First-principles data

formula; space group; case; functional; work function φ [eV]
RhSn4; I41/acd; (110) surface, 8.9 Å film; SG4; 4.2
InTi₄GeN₂(11-20) surface; #187; t_film = 7.6 Å; HSE06; 3.5